DFT results

| Formula | System | Theory | Remark | Highest occupied state relative to that of the ferroelectric Pca2_1 phase (anion alignment) [eV] | CBO with respect to the polar Pca21 phase, aligned at the anions [eV] |
|---|---|---|---|---|---|
| antipolar orthorhombic Hf0.5Zr0.5O2 (space group Pbca) in which lanthanum and yttrium substitute for 3.12% and 3.12% of the cations, respectively, and 1.56% of the oxygen sites are left empty to compensate | zero stress, one Hf15Zr15LaYO63 special quasirandom structure (SQS) | HSE06 on r2SCAN+rVV10 geometries | not checked against measurements | -0.09 | 0.25 |